DFT results

| formula | symmetry | functional | total magnetic moment per atom [Bohr magnetons per atom] |
|---|---|---|---|
| TlLiO | P3m1 | r2SCAN | 0.00 |